Simulation summary

We ran r2SCAN on Tm2CO (Fd-3m) (remark: 4f moments left out) and found that its magnetic moment is 0.00 μB/atom.

When potassium copper iron oxide (KCuFe2O4) (P2_1) (transition: Néel) is calculated with PBE force theorem, mean field, the mean-field Néel temperature from the magnetic force theorem is 2409 K.